{"compound": "amorphous SiO2 with a surface Si-CH3 density of 4.1 nm⁻²", "system": "etch step (*O)2Si(CH3)2 + H2O(g) → (*O)Si(CH3)2(OH) + *OH (H2O breaking the Si-O back bond), at the Si that starts bonded to O at 1.64, O at 1.65, C at 1.84 and C at 1.85 Å, whose 1.64 Å bond breaks, 1.45 nm² cell", "method": "r2SCAN+rVV10", "remark": "one patch of a glass that a learned potential made; one site of one small amorphous model", "zero-point vibrational energy (ZPVE) correction to the barrier height from the adsorbed state [eV]": -0.05, "ZPE correction to ETS (referenced to the separated reactants) [eV]": 0.01, "ZPE correction to the reactant adsorption energy [eV]": 0.07}
{"compound": "otherwise H-covered Si(110)", "system": "reaction PH3(g) → PH2* + H* (dissociative adsorption) at two bonded surface atoms (bare Ge and bare Ge), 1.25 nm² cell", "method": "r2SCAN+rVV10", "ZPE(TS) − ZPE(adsorbed state) [eV]": -0.10, "zero-point correction to ETS, with the separated reactants as the zero of energy [eV]": -0.01, "zero-point energy correction to the adsorption energy before reaction [eV]": 0.09, "ΔE_ZPE of the product state, referenced to the separated reactants [eV]": 0.06}
{"compound": "bromine-covered silicon (001) 2×1 surface", "system": "reaction H2(g) + Br* → H* + HBr(g) (exchange with a surface group; the two bonds swap partners) at a surface Si atom, 2.36 nm² cell", "method": "r2SCAN+rVV10", "ZPE(TS) − ZPE(adsorbed state) [eV]": 0.05, "zero-point correction to ETS, with the separated reactants as the zero of energy [eV]": 0.08, "zero-point energy correction to the adsorption energy before reaction [eV]": 0.03, "ZPE contribution to the overall reaction energy, with reactants and products both at infinite separation [eV]": 0.07}